{"formula": "Heusler Pd2ScAl", "sg": "Fm-3m", "xc": "RPBE", "remark": "not checked against measurements; the lattice has imaginary phonons at 295 K in one or more functionals", "spin-summed Fermi surface area [Å⁻²]": 31.1, "⟨vF⟩ [×10⁵ m/s]": 6.43, "N(EF) [states/(eV atom)]": 0.516}